When W(CO)6 adsorbed on GaN(0001), with OH on three in four of the top Ga atoms and H2O on the rest (coverage 0.95 per nm², intact) is calculated with r2SCAN+rVV10 (remark: the slab has an unscreened polarization field; the surface is metastable, as it has a lower form), the net QTAIM charge of the adsorbate is -0.01 e and the adsorption-induced vacuum level shift is -0.06 eV. We ran rev-vdW-DF2 on CH₂OH on Mo(110) with 10.7 preadsorbed O atoms per nm² (A = 1.12 nm²) (remark: the layer has a lower arrangement that the search missed) and found that its net atoms-in-molecules (AIM) charge of the adsorbate is -0.35 e, its Δφ on adsorption is -0.54 eV and its highest unscaled harmonic adsorbate frequency ω_max is 3499 cm^-1. When N₂H₄* on C₂H₅-precovered Ru(0001), 5.9 C₂H₅ nm⁻² (A = 1.02 nm²) is calculated with rev-vdW-DF2, the net atoms-in-molecules (AIM) charge of the adsorbate is 0.17 e, the Δφ on adsorption is -0.51 eV and the highest unscaled harmonic adsorbate frequency ω_max is 3376 cm^-1. When O₂ adsorbed on the (211) face of rhodium already covered with 1.7 cyclopentadienyl ligands per square nanometer (A = 1.78 nm²) is calculated with rev-vdW-DF2 (remark: it may split as it lands; the search may have missed a lower arrangement of the layer), the net atoms-in-molecules (AIM) charge of the adsorbate is -0.73 e, the Δφ on adsorption is 0.20 eV and the highest unscaled harmonic adsorbate frequency ω_max is 729 cm^-1. We ran rev-vdW-DF2 on N₂H₄(ads) on Ir(111) at a preadsorbed hfac coverage of 1.9 nm⁻² (1.61 nm² cell, hfac: hexafluoroacetylacetonate) and found that its net atoms-in-molecules (AIM) charge of the adsorbate is 0.46 e, its Δφ on adsorption is -0.51 eV and its highest unscaled harmonic adsorbate frequency ω_max is 3365 cm^-1. When the ZrCl₄ adsorption complex on clean Ni(100) (molecular adsorption, coverage 1.04 nm⁻²) is calculated with r2SCAN+rVV10, the net QTAIM charge of the adsorbate is -0.66 e, the ΔΦ is -0.59 eV and the absolute Hirshfeld spin moment of the adsorbate is 0.03 μ_B. When Si2H6 adsorbed on Si-terminated PtSi(011) (axes b < a < c) precovered with 3.8 CH3 per nm² (A = 1.58 nm²) is calculated with rev-vdW-DF2, the net atoms-in-molecules (AIM) charge of the adsorbate is -0.04 e, the Δφ on adsorption is 0.06 eV and the highest unscaled harmonic adsorbate frequency ω_max is 2158 cm^-1. We ran rev-vdW-DF2 on AlH(CH₃) on aluminum-terminated D0₂₃-structured ZrAl₃(110) and found that its net atoms-in-molecules (AIM) charge of the adsorbate is -0.56 e, its Δφ on adsorption at 1.47 nm² per adsorbate is -0.01 eV and its highest unscaled harmonic adsorbate frequency ω_max is 3015 cm^-1. We ran rev-vdW-DF2 on SiH₃SiH₂SiH₂ adsorbed on Si-terminated Mo₃Si(110) precovered with 5.9 I per nm² (A = 1.35 nm²) and found that its net atoms-in-molecules (AIM) charge of the adsorbate is 0.06 e, its Δφ on adsorption is 0.20 eV and its highest unscaled harmonic adsorbate frequency ω_max is 2177 cm^-1. When Hf(NMe2)4 adsorbed on Pt(111), with a quarter layer of O in fcc hollows (2×2) (molecular adsorption, coverage 0.94 nm⁻²) is calculated with r2SCAN+rVV10 (remark: partly dissociated, with a bond stretched by over 18%; at best metastable, as a reacted form is lower in r2SCAN+rVV10; a bond of the surface opens), the net QTAIM charge of the adsorbate is 0.86 e and the ΔΦ is -1.61 eV. When AlH3(N(CH3)3) adsorbed on Al-terminated RuAl(100) precovered with 7.4 CO per nm² (1.07 nm² cell) is calculated with rev-vdW-DF2, the net atoms-in-molecules (AIM) charge of the adsorbate is -0.57 e, the Δφ on adsorption is -0.88 eV and the highest unscaled harmonic adsorbate frequency ω_max is 3075 cm^-1. When the SiH₄ adsorbate on the Si termination of TiSi₂(111) (C54 structure) with an existing iodine adlayer of 5.9 atoms nm⁻² (A = 1.36 nm²) is calculated with rev-vdW-DF2 (remark: the layer has a lower arrangement that the search missed), the net atoms-in-molecules (AIM) charge of the adsorbate is -0.02 e, the Δφ on adsorption is 0.00 eV and the highest unscaled harmonic adsorbate frequency ω_max is 2181 cm^-1. When SiCl₄ adsorbed on the Si-terminated (111) face of CoSi₂ after preadsorption of 6.3 CH₂CHCH₂ species per nm² (A = 1.12 nm²) is calculated with rev-vdW-DF2 (remark: the surface itself rearranges; the search may have missed a lower arrangement of the layer), the net atoms-in-molecules (AIM) charge of the adsorbate is 0.00 e, the Δφ on adsorption is 0.00 eV and the highest unscaled harmonic adsorbate frequency ω_max is 589 cm^-1. When Cp adsorbed on Mo/Si-terminated tetragonal MoSi2(110) is calculated with rev-vdW-DF2, the net atoms-in-molecules (AIM) charge of the adsorbate is -1.42 e, the Δφ on adsorption at 1.25 nm² per adsorbate is -0.46 eV and the highest unscaled harmonic adsorbate frequency ω_max is 3121 cm^-1. We ran r2SCAN+rVV10 on W(NtBu)2(NMe2)2 adsorbed on bare Al(111) (coverage 0.69 per nm², intact) (remark: some Bader basins are ill defined) and found that its net QTAIM charge of the adsorbate is -0.79 e. We ran rev-vdW-DF2 on adsorbed SiCl₄ on the Ni-terminated δ-phase Ni₂Si(100) slab (lattice parameters b < a < c) with a preadsorbed CH₂CHCH₂ coverage of 2.9 nm⁻² (A = 1.05 nm²) and found that its net atoms-in-molecules (AIM) charge of the adsorbate is -0.03 e, its Δφ on adsorption is 0.02 eV and its highest unscaled harmonic adsorbate frequency ω_max is 587 cm^-1. We ran rev-vdW-DF2 on the CoCl₂/CoSi(100) adsorption system (Co/Si-terminated, 3.4 N(CH₃)₂/nm² preadsorbed) (A = 1.17 nm²) and found that its net atoms-in-molecules (AIM) charge of the adsorbate is -1.05 e, its Δφ on adsorption is 0.51 eV and its highest unscaled harmonic adsorbate frequency ω_max is 315 cm^-1.